DFT results

amorphous MgAl$_{2}$O$_{4}$ with one added Ir atom, charge state +1, ground-state site in each structural model, averaged over models by r²SCAN (remark: this method missed its lab check; a learned potential made the glass) → nearest-neighbour distance from Ir 2.04 Å